3C-SiC (F-43m), Au on Si's site, 3C polytype, charge +2, spin 1/2, about C3v symmetry, nucleus: Si with 4 C at 1.87 to 1.88 Å, 5.03 Å from the atom with the most spin, mean of 3 alike by r2SCAN on HSE06 geometries (remark: the isotropic part lacks core polarization) → ²⁹Si Fermi contact term -3.90 MHz, axial spin-dipolar term b of the ²⁹Si A-tensor (A∥ = a$_{iso}$ + 2b) -1.27 MHz